DFT results

r2SCAN predicts that Li substituting for Co (next to 3 B) in Co23B6 (Fm-3m) (1 in 23) has a N(E) within ~0.4 eV of EF of 0.858 states/eV per atom, a spin polarisation near the Fermi level of -60.44 %, a M_tot per cell of 33.27 Bohr magnetons and a largest atomic spin magnetic moment of 2.245 Bohr magnetons.
r2SCAN predicts that dihafnium sulfide (Hf2S) (No. 194) has a N(E) within ~0.4 eV of EF of 0.432 states/eV per atom.
PBEsol predicts that RhPdCuIn (No. 216) has a N(E) within ~0.4 eV of EF of 0.362 states/eV per atom, a shear modulus (VRH average) of 57.61 GPa, a Hill-averaged Young's modulus of 156.0 GPa, a second-order elastic constant C11 of 214.2 GPa, a second-order elastic constant C12 of 160.2 GPa and a second-order elastic constant C44 of 95.18 GPa.
PBEsol predicts that SrPd2SiAs (I4mm) has a N(E) within ~0.4 eV of EF of 0.496 states/eV per atom.